Simulation summary

Q: What does GW (G₀W₀@PBE) give for titanium orthosilicate (Cmmm, no. 65) (using the GeSiO4 cell parameters)?
A: The calculated VBM–CBM gap is 3.0 eV.

Q: What does PBE+U give for CdO7V2Zn (C2, no. 5)?
A: The calculated VBM–CBM gap is 2.6 eV.

Q: What does LAK give for HfO4W (Cmmm, no. 65) ((001) biaxial strain, ε = -2.4%)?
A: The calculated VBM–CBM gap is 0.0 eV.

Task: estimate the DFT-PBEsol result for Al2SbAs (P-4m2).
Answer: calculated VBM–CBM gap 0.6 eV